formula & space group & system & method & result \\
\hline
tetragonal BaCu2As2 & I4/mmm & at 20 GPa & GGA-PBE & DOS within ~0.2 eV of E_F 0.254 states/eV per atom \\
orthorhombic Nb3MoRu4 & Pmmm & - & r²SCAN & DOS within ~0.2 eV of E_F 1.043 states/eV per atom \\
Ta5CN4 & R-3m & at 3 GPa & r²SCAN & DOS within ~0.2 eV of E_F 0.337 states/eV per atom \\
tetragonal Ir2Pd & I4/mmm & -1.6% biaxial strain in the (001) plane & LDA & DOS within ~0.2 eV of E_F 1.232 states/eV per atom; avg. Fermi velocity v_F 4.163 10⁵ m/s \\
cubic cobalt monosilicide & Fm-3m & - & GGA-PBE & DOS within ~0.2 eV of E_F 0.767 states/eV per atom; avg. Fermi velocity v_F 4.235 10⁵ m/s; relative energy E_rel (reference: P213 structure) 703.1 meV per atom \\
cubic RhRuZn2 & Fm-3m & - & WC & DOS within ~0.2 eV of E_F 1.359 states/eV per atom; avg. Fermi velocity v_F 3.220 10⁵ m/s; spin polarization around the Fermi energy -41.44 %; maximum atom-resolved spin moment 0.529 μB \\
tetragonal Ta2WRu & P4/mmm & - & LDA & DOS within ~0.2 eV of E_F 0.442 states/eV per atom \\
BiVS4 & P-6m2 & +2.4% uniaxial strain along [1-100] & GGA-PBE & DOS within ~0.2 eV of E_F 0.747 states/eV per atom; spin polarization around the Fermi energy -20.46 %; maximum atom-resolved spin moment 0.640 μB \\